Computed values

With r2SCAN, we obtain for CsClF4 (space group I4/mcm) a splitting of the top two valence bands of 0.00 eV.
Calculations on triclinic C28H28Br2N2O12 (space group P-1) with r2SCAN+rVV10 yield a splitting of the top two valence bands of 0.04 eV.
Calculations on monoclinic C3H3O3F4 (space group C2/c) with r2SCAN+rVV10 yield a splitting of the top two valence bands of 0.00 eV.
With r2SCAN, we obtain for trigonal HgAsO3 (space group P-31m) a splitting of the top two valence bands of 0.77 eV.
With r2SCAN, we obtain for monoclinic AcCO (space group C2/m) a splitting of the top two valence bands of 0.30 eV.
With r2SCAN, we obtain for orthorhombic Rb2SOF4 (space group Cmcm) a splitting of the top two valence bands of 0.00 eV.
With r2SCAN, we obtain for monoclinic TlCsCO3 (space group C2/m) a splitting of the top two valence bands of 0.00 eV.
With r2SCAN, we obtain for trigonal WZrBaO6 (space group P-31c) a splitting of the top two valence bands of 0.18 eV.